Calculated properties

crystal	space group	case	method	remark	theoretical electronic band gap [eV]
RePd2PtO6	Cmmm	-	OFR2	-	0.00
InGaAl2Sb4	P-4m2	-	HSE06 hybrid DFT	-	1.14
KNaCdSe2	I-4m2	at the lattice parameters of KNaCdTe2	r2SCAN+D3(BJ)	-	1.46
NbCo2Cu	P4/mmm	at the lattice parameters of NbRh2Cu	HSE06 hybrid DFT	-	0.00
Cu2SbTe	P-6m2	-	r2SCAN+SOC	-	0.00
MgZn3S3Se	Amm2	ε_biax = -3% in the (001) plane	HSE06 hybrid DFT	-	3.06
Rb2AuH5	I4mm	on the lattice of Cs2AuH5	HISS	-	2.94
Pb3SnSe3Te	R3m	ε_biax = -3% in the (0001) plane	HSE06 hybrid DFT	doubtful: so small a gap may close between the k-points	0.08
Zn8SeTe7	P3m1	-3% biaxial strain in the (10-10) plane, other dimensions held	DD-r2SCANH	-	1.91
TaCoPtZn	I-4m2	-	vdW-DF	-	0.00
NiCdGa	Amm2	-	HSE06 hybrid DFT	-	0.00
MgCdZn2S4	R3m	-	HSE06 hybrid DFT	-	2.79